With rigid-ion Morse (force field), we obtain for MgSnO$_{3}$ (space group No. 155) a volume of 11.4 Å³ per atom.
With GGA-PBE, we obtain for a HfSnS$_{4}$(110) slab (space group No. 74) (10.3 Å thick layer) (remark: doubtful: it includes the strain energy of another functional's geometry) a surface energy of 0.33 J/m².
Calculations on an atomically thin sheet of LaOI (space group No. 129) (layer count 2) with PBE+D3(BJ) yield a cleavage energy of 0.33 J/m².
With r²SCAN, we obtain for a ThCr2Si2-type BaRu$_{2}$As$_{2}$(101) slab (11.9 Å thick layer) a density of states within about 0.2 eV of the Fermi level of 0.592 states/eV per atom.